Q: What does HSE06 give for AlMg$_2$NaSe$_4$ [I$\bar{4}$2m]?
A: The computed smallest direct gap is 3.539 eV.

Task: estimate the MACE-MPA-0 (machine-learned potential) result for Ir$_5$V [Cmmm].
Answer: lowest optical phonon at the zone centre (negative if imaginary) 93.32 cm⁻¹

Q: What does r2SCAN give for KO$_6$PbTa$_2$ [Fm$\bar{3}$m]?
A: The density of states within about 0.2 eV of the Fermi level is 0.242 states/eV per atom.

Task: estimate the r2SCAN result for O$_8$Sb$_2$SrTi [C2/c] (remark: doubtful).
Answer: mean electron effective mass 1.10 electron masses

Task: estimate the MGGAC result for PtTe [P63/mmc].
Answer: density of states within about 0.2 eV of the Fermi level 0.511 states/eV per atom and mean Fermi velocity 6.308 10⁵ m/s

Task: estimate the LDA result for Se$_8$W$_5$ [C2/m].
Answer: density of states within about 0.4 eV of the Fermi level 0.548 states/eV per atom

Q: What does r²SCAN+D3(BJ) give for 1T-TaS2 [P-3m1]?
A: The bulk modulus is 50 GPa.

Q: What does rVV10 give for Cu$_2$Te [C2/m]?
A: The density of states within about 0.2 eV of the Fermi level is 0.259 states/eV per atom, the shear modulus (Hill average) is 19.08 GPa, the Young's modulus (Hill average) is 49.41 GPa and the Poisson's ratio (Hill average) is 0.295.

Q: What does PBEsol give for Sr2CuF6 [Cmce] (-1% uniaxial strain along [100])?
A: The largest spin moment on one atom is 0.699 μB, the energy relative to the unstrained cell is 0.528 meV/atom and the uniaxial stress, positive in tension is -0.952 GPa.

Task: estimate the PBEsol result for CrMn$_4$Nb$_5$ [P4/mmm] (-4.5% (001) biaxial strain, out-of-plane dimension fixed).
Answer: net magnetic moment 0.00 μB per atom

Task: estimate the HSE06@PBE result for CsYCl2Br2 [R3m].
Answer: computed band gap 5.55 eV

Task: estimate the HSE06+D3 result for H$_3$ILiN [P2$_1$] (remark: doubtful).
Answer: hole mass (harmonic mean over directions) 1.039 m_e

Task: estimate the WC result for AlSiY$_2$ [Amm2].
Answer: formation energy -0.73 eV per atom

Q: What does PBEsol give for CV$_2$W [Cmcm] (+3% uniaxial strain parallel to [100])?
A: The volume is 11.2 Å³ per atom.

Q: What does LDA give for As$_3$F$_3$In$_2$Sc$_2$ [C2] (remark: doubtful: it includes the strain energy of another functional's geometry)?
A: The formation energy is -1.74 eV per atom.

Q: What does MACE-MPA-0 (machine-learned potential) give for Co$_6$PtRh [P4/mmm] (remark: without LO-TO splitting)?
A: The highest zone-center phonon frequency is 213 cm⁻¹.

Task: estimate the rMS-RPBEl result for In$_2$Ti$_5$ [C2/m] (-3% axial strain along [001] at fixed cross-section).
Answer: computed band gap 0.00 eV

Q: What does BEEF-vdW give for Pb$_5$Pt$_2$ [R$\bar{3}$m] (lattice fixed to that of Pt$_2$Sn$_5$)?
A: The computed band gap is 0.00 eV.

Q: What does PBEsol give for K4NiO4 [C2/m] (spins alternating (001) planes)?
A: The computed band gap is 0.00 eV.

Task: estimate the PET-OMat-S (machine-learned potential) result for CoNi$_6$PtSi$_8$ [Pm] (-3% biaxial strain parallel to (001)).
Answer: volume 12.1 Å³ per atom

Task: estimate the PBEsol result for NiWAs2 [P63/mmc].
Answer: lowest optical phonon at the zone centre (negative if imaginary) 81.73 cm⁻¹

Q: What does r2SCAN give for NiTa$_4$ [Fmmm]?
A: The volume is 16.6 Å³ per atom.

Task: estimate the HSE06 result for Mg3Hg4Se7 [R3m].
Answer: formation energy -0.78 eV per atom

Task: estimate the r²SCAN+SOC result for B$_4$VW [Pmmm] (+2% uniaxial strain parallel to [100]).
Answer: density of states within about 0.2 eV of the Fermi level 0.416 states/eV per atom, energy relative to the unstrained cell 5.549 meV/atom and uniaxial stress, positive in tension 10.58 GPa

Task: estimate the PBEsol+DMFT result for Ba$_2$CoO$_6$P [Fm$\bar{3}$m].
Answer: computed band gap 4.11 eV

Task: estimate the LDA result for IrRh$_3$ [Pm$\bar{3}$m].
Answer: volume 13.4 Å³ per atom

Task: estimate the HSE06 result for CoNi$_2$PtSi$_4$ [I4mm] (+1.2% biaxial strain parallel to (001)).
Answer: volume 12.0 Å³ per atom

Task: estimate the PBEsol+DMFT result for MnP-type AsRh (-1.6% uniaxial strain parallel to [001]).
Answer: largest lasting moment of a d shell in the paramagnet 0.056 μB, largest instantaneous moment of a d shell 1.192 μB and mass enhancement of the quasiparticles 1.086

Task: estimate the r2SCAN result for a 2D sheet of ordered PbS$_{0.5}$Se$_{0.5}$ (remark: doubtful).
Answer: hole mass (harmonic mean over directions) 0.227 m_e

Q: What does optB88-vdW give for MoS$_6$Se$_2$W$_3$ [P3m1] (remark: doubtful: it includes the strain energy of another functional's geometry)?
A: The formation energy is -0.89 eV per atom.

Task: estimate the HSE06 result for BiC$_2$Y$_2$ [I4/mmm].
Answer: formation energy 0.32 eV per atom

Q: What does PET-MAD-S 1.6 (machine-learned potential) give for PbHgZnTe3 [I4mm] (at 1 GPa)?
A: The volume is 28.6 Å³ per atom.